Within DFT-HSE06, K3NbO(HF2)F5 [C2/c, no. 15] is found to have a theoretical band gap of 6.31 eV.

Within HSE06 with spin-orbit coupling, Mg2PbXe [R-3m, no. 166] is found to have a theoretical band gap of 0.00 eV.

Li2TlBi3F16 (lithium thallium bismuth fluoride) [P2, no. 3] was studied in DFT-r2SCAN, where its theoretical band gap equals 2.14 eV.

ThRuSi2 (thorium ruthenium silicide) [Cmcm, no. 63] was studied in DFT-PBEsol, where its theoretical band gap equals 0.00 eV.